At the DFT-r2SCAN level, an As–Be defect pair (As_Ga–Be_Ga) in zinc-blende gallium monoarsenide (ground-state configuration in each charge state) shows a lowest principal value of the elastic dipole tensor for q = +1, EF = E_VBM (positive = expansive) of -3.5 eV, a P2 (principal elastic dipole components ordered P1 ≤ P2 ≤ P3, positive = expansive), q = +1, EF = E_VBM of -3.4 eV and a largest principal value of the elastic dipole tensor in charge state +1 with the Fermi level at the VBM (positive for lattice expansion) of -3.0 eV. At the PBE0-D3(BJ)/SMD//B3LYP-D4 with no outer waters level, the aqueous conversion of [Zr(C2H4NO2)(OH)(H2O)4]²⁺ (pentagonal bipyramidal, singlet, ligand bound by 1 O on N and 1 carbonyl O, protonated at amide N) to [Zr(C2H4NO2)(OH)(H2O)5]²⁺ (dodecahedral, singlet, ligand bound by 1 O on N and 1 carbonyl O, protonated at amide N) (balanced by liquid water; ligand, in any protonation state: acetohydroxamate) (remark: not checked against measurements) shows a standard free energy change ΔG° at 25 °C of 25.9 kJ mol⁻¹. At the r2SCAN+rVV10 level, one Ne atom in Ga2O3 glass (remark: not checked against measurements; a learned potential made the glass) shows a solution energy at the most stable site (relative to the free gas, negative if bound, median of 5 cells) of 0.11 eV and an E_sol + ΔZPE (lowest-energy site, free-gas reference, negative if bound, median of 5 cells) of 0.14 eV. At the HSE06 at r2SCAN's lattice level, an O–vacancy defect pair (O_F–Vac_F) in fluorite calcium difluoride (charge -1, C2v symmetry, local vibrational mode: the 3rd highest of 3) (remark: may lie within the host's longitudinal optical band) shows an ω_harm of 461 cm⁻¹. According to LC-ωPBE-D3(BJ)/SMD//B3LYP-D4, the oxidation of the Ge–Si bond in the SiGe cluster model GeH2(SiH3)-SiH3 by H2O2 in aqueous solution (1 explicit waters beyond the reactants, c(etchant) = 1 mol/L, multistep oxidation) (remark: this method missed its lab check; ωB97M-V's barriers for Ge and SiGe are far above those from measured etch rates) has a Gibbs free energy of activation ΔG‡ at 25 °C for the greatest climb from the reactants or any previously reached minimum of 151.7 kJ mol⁻¹ and a log₁₀(k_TST/s⁻¹) per bond (25 °C, [etchant] = 1 M) of -13.8. According to transition-state theory on ωB97M-V//r2SCAN+rVV10 with a CCSD(T) cluster correction, the reaction O-H* + Si2Cl6 → O-Si(SiCl3)Cl2* + HCl (first ligand exchange; SiCl3 = trichlorosilyl) on Ge(100)-(2×1), OH + H on every dimer, non-alternating (all OH on the same side of the dimer row) (lateral cell area of 1.28 nm²) (remark: r2SCAN+rVV10 missed its lab check on barriers; a barrierless path may exist; a lower path may exist) has a log10 of the gas-surface reaction rate in s⁻¹ per free site at a reactant gas pressure of 1 Torr and 200 °C of 3.9, a log10 of the gas-surface reaction rate in s⁻¹ per free site at a reactant gas pressure of 1 Torr and 300 °C of 3.1, a log10 of the gas-surface reaction rate in s⁻¹ per free site at a reactant gas pressure of 1 Torr and 400 °C of 2.6, a log10 k_ads→TS (k in s⁻¹) at 100 °C of 7.0, a log10 k_ads→TS (k in s⁻¹) at 200 °C of 8.1 and a log10 k_ads→TS (k in s⁻¹) at 300 °C of 8.8. At the r2SCAN with half a core hole level, an O atom (neighbours Ga at 1.81 Å (which has 4 O), Ga at 1.88 Å (5 O), Zn at 2.07 Å (5 O)) in In-Ga-Zn oxide (amorphous, 1:4:1 metal atomic ratio) (quenched, defect-free, sample ID 5, 1 eV broadening applied, energy calibrant: measured ZnO peak) (remark: not checked against measurements; a learned potential made the glass) shows a σ_peak (O K-edge absorption, 1st of 4 peaks) of 0.90 Mb, a σ_abs at O K-edge peak 2 of 4 of 1.21 Mb, an O K-edge XANES intensity at the top of peak 3 of 4 (as a cross section) of 0.83 Mb and an O K-edge XAS peak cross-section (peak 4 of 4) of 0.49 Mb. At the rev-vdW-DF2 level, the dissociation of adsorbed (CH3)2NNH2 into adsorbed CH3N(CH2)NH2 and H on Cl-precovered Mo(110) (8.0 Cl atoms per nm²) (lateral cell area: 1.12 nm²) (remark: the barrier may be too high, as the path starts above the reactants' lowest state) shows a C-H bond length in the transition state (breaking bond) of 1.49 Å, a magnitude of the TS imaginary frequency with the slab atoms held fixed of 872 cm⁻¹, a net Bader charge of the adsorbate at the transition state of -0.19 e and a ZPE(TS) − ZPE(reactant state) of -0.13 eV. According to r2SCAN molecular dynamics, one impact of a neutral 15 eV Ar atom on F- and NH-containing amorphous Si3N4 after atomic rearrangement (polar angle 0°, aim 0.1 Å from highest Si, trajectory clearing F at 0.6 Å above the top by 0.69 Å and Si at 0.8 Å below the top by 0.10 Å, T_slab = 0 K, depth origin at the host's highest atom, positive downward) (remark: one trajectory, not a mean; a learned potential made the glass) has a depth of the projectile at t = 58.3 fs of -0.88 Å, a depth of the projectile at t = 88.3 fs of -0.91 Å, a depth of the projectile at t = 110.8 fs of -1.23 Å, a depth of the projectile at t = 131.8 fs of -1.61 Å, a depth of the projectile at t = 173.8 fs of -2.45 Å and a depth of the projectile at t = 194.8 fs of -2.88 Å. At the DD-RSH-CAM level, substitutional I on the Se site in MgZn7Se8 (space group No. 216) (ordered alloy, 16e site, CN = 4 (Zn), mean bond 2.47 Å) (remark: a further charge may be stable; this method missed its lab check) shows a max. stable charge state q of 1 e and a lowest stable defect charge state of 0.00 e. According to DFT-r2SCAN, an In atom (bonded to 5 O; 3.06 Å from the defect) at interstitial H (charge -1; as H on metal; nearest metals Zn at 1.6 Å, Ga at 1.8 Å, In at 3.1 Å, In at 3.3 Å and In at 3.3 Å) in In-Ga-Zn oxide (amorphous, 3:1:1 metal atomic ratio) (remark: not checked against measurements; a learned potential made the glass; usually not the lowest form at this charge; without the cell's charged background, about 0.2 eV higher per unit of positive charge; with the core hole its sign may differ) has an initial-state In 1s core-level binding energy shift relative to the In average in the defect-free film of 0.14 eV and an In 1s BE shift (initial state only, same atom, defective minus pristine) of -0.24 eV. At the RPBE level, Pd5 cluster on Pt(111) (most stable configuration found, no reaction with the surface) (remark: the same calculation in r2SCAN+rVV10 missed its lab check; this method wrongly makes the bulk metal magnetic) shows an E_form per atom (vs. bulk metal) of 0.28 eV. According to PBEsol on HSE06 geometries, an As–Si defect pair (As_Ge–Si_Ge) in tetragonal germanium(IV) oxide (charge 0, spin 1/2, about C2v symmetry, nucleus: Ge with 6 O at 1.87 to 1.92 Å, 2.93 Å from the atom with the most spin) (remark: this charge is never the stable one; the isotropic part lacks core polarization) has an a_iso(⁷³Ge) of -33.6 MHz and an anisotropic ⁷³Ge hyperfine coupling constant b (A∥ = a + 2b) of 0.06 MHz. According to DFT-HSE06, interstitial H in a stack of monoclinic HfO2(010) between Mo(110) electrodes (3.5 Å from the electrode's outer plane at interface 1, in the monoclinic HfO2, 9.4×10¹³ per cm²) (remark: one site in one model; the defect moves or rebonds away from this site; only its sign was checked against measurements) has an electron barrier shift (positive for an increase in effective work function) of -0.10 eV. At the DFT-PBEsol level, the band of the O-H stretch of hydrogen-bonded OH bonded to Si (the higher in wavenumber of 2 such; one mode per cell) at the reacting site before the step O-H* + SiMe3(NEt2) → O-SiMe2(NEt2)* + CH4 on amorphous SiO2 slab bearing 4.1 OH per square nanometer of surface (A_cell = 1.5 nm²) (remark: not checked against measurements; one small patch, and a learned potential made the glass; rough, from few k-points) shows a total in-plane IR intensity per cell (both components added) of 650 km/mol. At the rev-vdW-DF2 level, the reaction Cu(P(CH3)3)(acac)* → Cu(CH3C(O)CHC(CH2)O)(P(CH3)3)* + H* on Al-terminated θ-CuAl2(001) precovered with 21.9 Cu per nm² (1.83 nm² cell, acac: acetylacetonate) (remark: the surface itself rearranges; counts from the reactant's rearranged layer; the top may be too high, as its layer is in a higher form than the reactant's; the layer is metastable) shows a C-H bond length in the transition state (breaking bond) of 1.67 Å, a magnitude of the TS imaginary frequency with the slab atoms held fixed of 977 cm⁻¹, a net Bader charge of the adsorbate at the transition state of -0.48 e and a ZPE(TS) − ZPE(reactant state) of -0.16 eV. At the DD-RSH-CAM level, In on Mg's site in MgZnSe2 (space group P-4m2) (an ordered alloy) (remark: a lower state may be missing; a further charge may be stable; this method missed its lab check) shows a max. stable charge state q of 1 e and a lowest stable defect charge state of -1 e. At the DFT-r2SCAN level, Ti2AlC (space group No. 194) (Mn+1AXn (MAX) phase, pulled along [2-1-10], remaining stress components fully relaxed) shows a true tensile stress at 15% strain of 29.9 GPa, a true tensile stress at 17.5% strain of 32.3 GPa, a true tensile stress at 20% strain of 33.6 GPa, a true tensile stress at 21.2% strain of 33.4 GPa and a true tensile stress at 22.5% strain of 30.0 GPa. According to LAK on r2SCAN geometries, an O atom (bonded to 2 In and 2 Zn; 3.65 Å from the defect) at interstitial H (charge +1; as a hydroxyl; nearest metals Zn at 2.5 Å, Zn at 2.5 Å, In at 2.6 Å, Zn at 2.9 Å and Zn at 2.9 Å) in amorphous In-Zn-O with In:Zn = 1:1 (remark: such values missed their lab check; a learned potential made the glass; the sign means little, as η is near 1) has a ¹⁷O quadrupolar coupling constant C_Q of -2.25 MHz. At the HSE06 on r2SCAN geometries level, an O atom (bonded to 2 In and 2 Zn; 3.64 Å from the defect) at interstitial H (charge -1; as H on metal; nearest metals In at 1.9 Å, In at 2.0 Å, Zn at 2.5 Å, Zn at 2.8 Å and In at 3.0 Å) in amorphous In-Zn-O with In:Zn = 2:1 (remark: such values missed their lab check; a learned potential made the glass; usually not the lowest form at this charge) shows a ¹⁷O quadrupolar coupling constant C_Q of -2.02 MHz. At the DFT-r2SCAN level, a Ga atom (bonded to 5 O; 3.73 Å from the defect) at interstitial H (charge +1; as a hydroxyl; nearest metals Ga at 2.5 Å, Ga at 2.5 Å, Ga at 2.8 Å, Zn at 3.1 Å and Zn at 3.3 Å) in amorphous Ga-Zn oxide (Ga:Zn = 5:1) (remark: such values missed their lab check; a learned potential made the glass; the sign means little, as η is near 1) shows a C_Q (e²qQ/h) of ⁷¹Ga of -22.9 MHz and a quadrupolar asymmetry parameter ηQ of 0.95. At the transition-state theory on r2SCAN+rVV10 level, the reaction P=O + H2 → P(H)-OH of one molecule with one P=O bond in P-doped amorphous SiO2 (PSG) with eight Si atoms for every P atom (simulation cell Si32P4O74) (reactive P=O bond of 1.45 Å, one chosen for a low product, attacked P bound to 4 O, double-bond O bound to 1 P) (remark: not checked against measurements; the glass is a bond-switching model; other bonds change too; the highest of 2 saddles; rough, as the saddle's unstable mode wasn't resolved; a higher saddle may lie on the way; no tunnelling or back reaction) shows a log₁₀(k0/s⁻¹) at 900 °C, with the zero-point term absorbed into the prefactor k0 of 9.8. At the DFT-r2SCAN level, Ni substituting for Al at the Σ9 (221)[1-10] symmetric tilt grain boundary in CsCl-type RuAl (1.25 solute atoms per nm²) shows a minimum Ni–Ru separation of 2.34 Å, a minimum Ni–Al separation of 2.68 Å, a Bader charge of the Ni solute of -0.35 e and a dilation normal to the GB plane relative to the clean GB of -0.02 Å. At the r2SCAN on HSE06 geometries level, a Zn–Zn defect pair (Zn_In–Zn_In) in c-diindium trioxide (charge -1, spin 1/2, on the In site with 6 O at a mean 2.18 Å and the In site with 6 O at a mean 2.19 Å, about C1 symmetry, nucleus: Zn with 6 O at 2.07 to 2.25 Å, part of the defect, 2.07 Å from the atom with the most spin) (remark: this charge is never the stable one) shows a Voronoi atomic spin population ρ of 0.025 electrons. At the r2SCAN+rVV10 level, polar Pca2₁ Hf0.5Zr0.5O2 with cation-site fractions of 3.12% Y and 3.12% P (zero stress, one Hf15Zr15YPO64 special quasirandom structure (SQS)) shows a density of 7.974 g/cm³ and an effective polar phonon wavenumber of 304 cm⁻¹. At the HSE06 on r2SCAN+rVV10 geometries level, a bilayer of GaSe-type GaInSe2 (Se-Ga-In-Se from the bottom) in AbbA BccB stacking (sites lettered from the bottom, anions in capitals) (remark: not checked against measurements) shows a vacuum-aligned VBM (upper-side vacuum as zero, at 0.18 of the Γ-to-K path) of -6.317 eV, a layer 1 character of the valence-band maximum (bottom layer = 1) of 34 %, a layer 2 character of the valence-band maximum (bottom layer = 1) of 66 %, a zone-center conduction-band minimum (CBM) measured from the upper-surface vacuum level of -4.464 eV, a proportion of the conduction-band-edge state localised in layer 1 from the bottom of 72 % and a proportion of the conduction-band-edge state localised in layer 2 from the bottom of 28 %. At the rev-vdW-DF2 level, NH2NH adsorbed on Rh(211) precovered with 1.7 (MeCp) per nm² (1.78 nm² cell) (remark: the layer has a lower arrangement that the search missed) shows a net charge of the adsorbed species by Bader analysis of -0.20 e, a ΔΦ (after minus before adsorption) of -0.14 eV and an ω_max of the adsorbate (harmonic) of 3347 cm⁻¹. At the DFT-PBEsol level, Sc substituting for Cu at the Σ5 (310)[001] symmetric tilt grain boundary in fcc Cu (one Sc atom per 0.20 nm² of boundary, pulled along its normal at 0 K with the lateral lattice held, 40-site bicrystal 3.6 Å across at its narrowest with boundaries 12 Å apart, strain counted from the clean bicrystal's length, tension positive) shows a normal stress under 0% tensile strain of -3.5 GPa, a normal stress under 3% tensile strain of 2.2 GPa, a normal stress under 6% tensile strain of 7.0 GPa, a normal stress under 9% tensile strain of 11.1 GPa, a normal stress under 12% tensile strain of 14.5 GPa and a normal stress under 15% tensile strain of 16.9 GPa. At the r2SCAN+rVV10 on rescaled r2SCAN geometries level, F trapped at a vacancy of Nb in Nb4N3 (space group No. 139) (lowest in energy of the symmetry-distinct Nb sites, F coordination: 5 Nb + 12 N) (remark: not checked against measurements; the lowest interstitial has a host atom off its site, which may take a high barrier to reach) shows an Eb of interstitial F to the vacancy (no ZPE, Eb > 0 for attraction) of 2.12 eV and a vacancy trap binding energy for the fluorine interstitial (attraction positive, r2SCAN ZPVE included) of 2.13 eV. According to DFT-HSE06, a La–Nb defect pair (La_Zr–Nb_Zr) in m-zirconium(IV) oxide (charge +1, spin 1/2, about C1 symmetry, nucleus: O with 1 O at 2.10 Å and 4 Zr at 2.21 to 2.51 Å, with the most spin) (remark: a lower, rearranged state exists) has an a_iso(¹⁷O) of -73.3 MHz, a ¹⁷O dipolar hyperfine coupling T (A∥ = a_iso + 2T) of -77.9 MHz, a ¹⁷O quadrupolar coupling constant CQ of -7.47 MHz, an electric field gradient asymmetry parameter of 0.02, a Voronoi atomic spin population ρ of 0.482 electrons and a s contribution to the site's PAW-sphere spin magnetisation of 0.012 electrons. At the DFT-HSE06 level, a single W atom adsorbed on a free-standing 2H-WSe2 monolayer at +4% biaxial strain shows a favoured charge state q for EF in the middle of the gap of 0.00 e, an upper limit of the stable charge-state range of 1 e and a lowest thermodynamically stable charge state of 0.00 e. At the HISS level, Ga_Si near the SiO2/GaN polar-face interfaces (1.3 Å deep in a-SiO2 on N-face GaN (000-1), interface 2, 1 N + 3 O neighbours) (remark: one site in one model; involves a charge at which the stack's own anions bond to each other; the same calculation in HSE06 missed its lab check) shows an ε(+1/-1) − E_VBM, GaN of 1.43 eV.